First-principles data

| formula | space group | case | functional | result | measured |
|---|---|---|---|---|---|
| Pa₂RuSb₄ | #115 | - | DFT (PBE) | magnetization M 0.00 Bohr magnetons per atom | - |
| Y₂O₂Se | #164 | - | r2SCANh | magnetization M 0.00 Bohr magnetons per atom | - |
| NaSi2N3 | Cmc21 | - | HSE06 hybrid DFT | calculated smallest direct gap 5.83 eV | - |
| rhombohedral BiI3 | R-3 | no spin | r2SCAN+rVV10 | enthalpy of formation -0.51 eV/atom | BiI3 (AsI3 type, R-3): formation enthalpy = -36 kcal/mol (298 K) |